Computed values

crystal, system, theory, remark, intrinsic activation barrier (referenced to the adsorbed reactants) [eV], TS energy relative to isolated reactants [eV], backward barrier [eV], ΔE‡_overall (maximum of Ej − Ei with state j after state i) [eV]
amorphous SiO2 surface with 4.1 fluorine atoms per square nanometer, "etch step (*O)2SiF2 + CHF3(g) → (*O)SiF3 + *OCHF2 (CHF3 breaking the Si-O back bond; once the site has reacted with 1 HF), at the Si that starts bonded to F at 1.56, F at 1.57, O at 1.60 and O at 1.60 Å, whose 1.60 Å bond breaks, 1.45 nm² cell", r²SCAN+rVV10, "this method missed its lab check on barriers; one patch of a glass that a learned potential made; one site of one small amorphous model; the surface is metastable, as it has a lower form", 2.48, 2.07, 2.50, 2.48